wurtzite GaN with Er on 41.7% of the cation sites, stress-free, one quasi-random Ga28Er20N48 cell, single domain by HSE06 (remark: not checked against measurements) → e33 piezoelectric coefficient 1.86 C/m2, e31 piezoelectric coefficient -0.58 C/m2, e15 piezoelectric coefficient -0.29 C/m2, substrate-clamped piezoelectric coefficient (e31,f) -1.71 C/m2